DFT-r2SCAN predicts that monoclinic Zn11MnY (C2/m) has a 11 component of the elastic stiffness tensor in Voigt notation of 150 GPa, a 12 component of the elastic stiffness tensor in Voigt notation of 57.2 GPa, a 13 component of the elastic stiffness tensor in Voigt notation of 53.1 GPa, a 22 component of the elastic stiffness tensor in Voigt notation of 153 GPa, a 23 component of the elastic stiffness tensor in Voigt notation of 72.3 GPa and a 33 component of the elastic stiffness tensor in Voigt notation of 164 GPa.
DFT-r2SCAN predicts that rhombohedral Pt3Ba8Si43 (R32) has a 11 component of the elastic stiffness tensor in Voigt notation of 167 GPa, a 12 component of the elastic stiffness tensor in Voigt notation of 47.8 GPa, a 13 component of the elastic stiffness tensor in Voigt notation of 39.8 GPa, a 33 component of the elastic stiffness tensor in Voigt notation of 177 GPa, a 44 component of the elastic stiffness tensor in Voigt notation of 54.3 GPa and a 14 component of the elastic stiffness tensor in Voigt notation of -8.0 GPa.